Simulation summary

Task: estimate the r2SCAN meta-GGA result for Mn2PdTe4 (space group C2/m, #12) (remark: metallic, and in good metals electrons carry most of the heat).
Answer: B/G ratio 2.91, longitudinal sound velocity 3.38 km/s, shear wave velocity 1.64 km/s, mean acoustic wave velocity 1.85 km/s, Debye temperature θD 189 K and amorphous limit of the lattice thermal conductivity 0.44 W/(m K)